## Mg4Se3S (Pm-3m)
CHGNet 0.3.0 (machine-learned potential) results
energy of mixing from MgS and MgSe in the Fm-3m structure: 9.209 meV/atom